DFT results

At the r2SCAN+rVV10 level, MoS2 (R3m) shows an E_exfol of 22.3 meV/Å^2, an energy per atom required to isolate a layer from the bulk of 65 meV atom⁻¹, a single-layer ionisation potential of 6.15 eV and a monolayer electron affinity of 4.41 eV.
At the r2SCAN+rVV10 level, SrBiBSe4 (C2/m) shows an E_exfol of 22.8 meV/Å^2, an energy per atom required to isolate a layer from the bulk of 78 meV atom⁻¹, an exfoliation energy E_exf with the layer frozen at its bulk geometry of 31.9 meV/Å^2 and an exfoliation energy for a more favorable stacking order of 23.6 meV/Å^2.
At the r2SCAN+rVV10 level, Ta2PdSe4S2 (C2/m) shows an E_exfol of 21.5 meV/Å^2, an energy per atom required to isolate a layer from the bulk of 75 meV atom⁻¹, a N(EF) of the monolayer of 0.13 per eV per atom, a valence–conduction band overlap in the monolayer of 0.26 eV and a monolayer WF of 5.40 eV.
At the r2SCAN+rVV10 level, Cu(C4H4N2)(SCN) (P2_1) shows an E_exfol of 29.1 meV/Å^2, an energy per atom required to isolate a layer from the bulk of 40 meV atom⁻¹, a single-layer ionisation potential of 3.11 eV and a monolayer electron affinity of 2.12 eV.